CH₃CNHCH₃ on the (101̄5) surface of ruthenium by rev-vdW-DF2 -> net adsorbate charge (Bader partitioning of the electron density) -0.10 e, work function change upon adsorption at one adsorbate per 1.35 nm² -0.67 eV, highest harmonic wavenumber of the adsorbate 3197 cm-1